Calculated properties

Formula, System, Method, Remark, Formation energy at the electrode's Fermi level (against O2 molecules) [eV]
interstitial oxygen in a stack of amorphous HfO2 sandwiched between TiN(001) electrodes with 5.2 more O atoms per nm², "4.3 Å from the electrode's outermost atomic layer at interface 1, in the amorphous HfO2, 8.6×10¹³ cm⁻²", HSE06 hybrid DFT, one site in one model; includes a wider rearrangement of the stack; only one void was searched; not checked against measurements, -1.95